compound, symmetry, theory, result
Br3F5, "Cm, #8", r2SCAN+rVV10, shear modulus 9 GPa; Young's modulus 24 GPa
Cd3SeS2, "P-3m1, #164", r2SCAN+rVV10, bulk modulus 82 GPa